Calculations on PtSSe/phosphorene bilayer with r²SCAN+rVV10 with HSE06 band edges yield a CBO (PtSSe relative to phosphorene) of -0.0263 eV.

With r²SCAN+rVV10 with HSE06 band edges, we obtain for SrFI/WSTe bilayer a CBO (SrFI relative to WSTe) of 1.16 eV.

With r²SCAN+rVV10 with HSE06 band edges, we obtain for SnSe2 on PtS2 a CBO (SnSe$_2$ relative to PtS$_2$) of -0.819 eV.

With r²SCAN+rVV10 with HSE06 band edges, we obtain for LaOCl/WSi$_2$N$_4$ bilayer a CBO (LaOCl relative to WSi$_2$N$_4$) of 0.763 eV.